Computed values

r2SCAN gives Li3MgGe5 [Amm2] a density of 4.49 g/cm³, an energy above competing phases of 167 meV/atom, a cohesive energy of 2.96 eV/atom and a states at Fermi level of 0.28 per eV per atom.
In experiments on HgTe (F-43m), the density is 8.17 g/cm³ and the cohesive energy is 295 kJ/mol, or 1.53 eV per atom (heats of formation). r2SCAN gives HgTe [No. 216] a density of 7.69 g/cm³, an energy above competing phases of -197 meV/atom, a cohesive energy of 1.56 eV/atom and a states at Fermi level of 0.01 per eV per atom.
r2SCAN gives HfCo5 [No. 191] a density of 10.30 g/cm³, an energy above competing phases of 89 meV/atom, a cohesive energy of 5.07 eV/atom and a states at Fermi level of 1.04 per eV per atom.
r2SCAN gives Nb5C4N [P-3m1] a density of 7.86 g/cm³, an energy above competing phases of 22 meV/atom, a cohesive energy of 7.50 eV/atom and a states at Fermi level of 0.28 per eV per atom.